## (001)-oriented Eu4As2O surface [I4/mmm, no. 139], Eu termination above As
r2SCAN+rVV10 results
half the trace of the surface stress tensor (tensile positive): 0.9 N/m

## (001)-oriented Sc6Se2S3 surface [C2/m, no. 12], half a plane of Se termination above 3 Sc
DFT (r2SCAN) results
half the trace of the surface stress tensor (tensile positive): 1.7 N/m

## (10-12)-oriented 2H-SrNiO3 surface, 2 O termination above SrO
r2SCAN+U results
half the trace of the surface stress tensor (tensile positive): 0.7 N/m

## (010)-oriented TaSn2 surface [Fddd, no. 70], Sn termination above Ta2Sn2
DFT (r2SCAN) results
half the trace of the surface stress tensor (tensile positive): 1.0 N/m

## (210)-oriented Sb surface [Pm-3m, no. 221], Sb termination above Sb
r2SCAN+rVV10 results
half the trace of the surface stress tensor (tensile positive): 0.1 N/m

## (10-11)-oriented Ag3F4 surface [P6_3/m, no. 176], AgF2 termination above Ag
DFT (r2SCAN) results
half the trace of the surface stress tensor (tensile positive): 0.5 N/m

## Cu4TiTe4 [I-42m], (101) surface, ending in half a plane of Cu over Te
DFT (r2SCAN) results
half the trace of the surface stress tensor (tensile positive): -0.4 N/m

## (101)-oriented Ba2YFe3O8 surface [P4/mmm, no. 123], half a plane of O termination above O and BaFe
r2SCAN+U results
half the trace of the surface stress tensor (tensile positive): 1.8 N/m